## cubic BN
r²SCAN results
average B Bader charge: 2.26 e
average N Bader charge: -2.26 e